Calculated properties

When Ag3P2O7 (space group Imma) is calculated with DFT-r2SCAN, the hole mass (along a) is 0.71 m_e, the hole mass (along b) is 1.8 m_e and the hole mass (along c) is 2.0 m_e.
When CrK3Pu2Se6 (space group C2/m) is calculated with r²SCAN+rVV10, the hole mass (along b) is 0.36 m_e, the hole mass (at 4° from a) is 0.76 m_e and the hole mass (at 4° from the normal to the ab plane) is 9.3 m_e.
When Fe2O7Si2 (space group P21/c) is calculated with r²SCAN+U, the hole mass (at 7° from a) is 8.8 m_e, the hole mass (along b) is 28 m_e and the hole mass (at 7° from the normal to the ab plane) is 30 m_e.
We ran r²SCAN+U on F9MnTl3Zn2 (space group P-3m1) and found that its hole mass (in the ab plane) is 2.3 m_e and its hole mass (along c) is 3.7 m_e.
We ran r²SCAN+rVV10 on As3In5S3 (space group Pmm2) and found that its hole mass (along a) is 0.11 m_e and its hole mass (along c) is 0.74 m_e.
We ran r²SCAN+U on NiP2O7 (space group P-1) and found that its hole mass (at 17° from [011]) is 3.0 m_e, its hole mass (at 8° from [1−11]) is 6.2 m_e and its hole mass (at 12° from [110]) is 22 m_e.
We ran DFT-r2SCAN on Cs2Np3O12Pa (space group P-1) and found that its hole mass (along c) is 6.6 m_e.
We ran r²SCAN+rVV10 on GdO(IO3) (space group Pca21) and found that its hole mass (along c) is 1.2 m_e and its hole mass (along a) is 2.8 m_e.